[r2SCAN] zavaritskite (bismuthyl fluoride) (remark: has imaginary modes): maximum imaginary frequency in the phonon spectrum (given as negative) = -54 cm-1, max. phonon frequency = 585 cm-1, highest LO phonon frequency at Γ = 585 cm-1
[r2SCAN] Na2MgAlF7 weberite (remark: has imaginary modes): maximum imaginary frequency in the phonon spectrum (given as negative) = -17 cm-1, max. phonon frequency = 727 cm-1, highest LO phonon frequency at Γ = 727 cm-1
[r2SCAN] Mg2CrTi3S8 (R-3m, no. 166) (remark: has imaginary modes): maximum imaginary frequency in the phonon spectrum (given as negative) = -263 cm-1, max. phonon frequency = 397 cm-1
[r2SCAN+rVV10] Sr2CaAsN (Imma, no. 74) (remark: has imaginary modes): maximum imaginary frequency in the phonon spectrum (given as negative) = -44 cm-1, max. phonon frequency = 464 cm-1, highest LO phonon frequency at Γ = 446 cm-1
[r2SCAN] NaNbN2 (R-3m, no. 166) (remark: has imaginary modes): maximum imaginary frequency in the phonon spectrum (given as negative) = -155 cm-1, max. phonon frequency = 691 cm-1
[r2SCAN] β-Zr (Im-3m) (remark: has imaginary modes): maximum imaginary frequency in the phonon spectrum (given as negative) = -102 cm-1, max. phonon frequency = 173 cm-1
[r2SCAN+rVV10] Ba3GeO (Imma, no. 74) (remark: has imaginary modes): maximum imaginary frequency in the phonon spectrum (given as negative) = -23 cm-1
[r2SCAN] SrZr(AsO4)2 (C2/m, no. 12) (remark: has imaginary modes): maximum imaginary frequency in the phonon spectrum (given as negative) = -55 cm-1, max. phonon frequency = 964 cm-1, highest LO phonon frequency at Γ = 951 cm-1